{"formula": "CaMgLa₄Se₂S₄", "sg": "Pm, No. 6", "xc": "r2SCAN meta-GGA", "average nearest-neighbor distance around S (CN = 6) [Å]": 2.911, "average nearest-neighbor distance around Se (CN = 6) [Å]": 2.954}
{"formula": "Sc6GeTe4S", "sg": "C2/m", "xc": "r2SCAN meta-GGA", "average nearest-neighbor distance around S (CN = 6) [Å]": 2.728, "average nearest-neighbor distance around Te (CN = 6) [Å]": 2.969}
{"formula": "Sc3SeTeS", "sg": "C2/c", "xc": "r2SCAN meta-GGA", "average nearest-neighbor distance around S (CN = 6) [Å]": 2.619, "average nearest-neighbor distance around Te (CN = 6) [Å]": 2.919}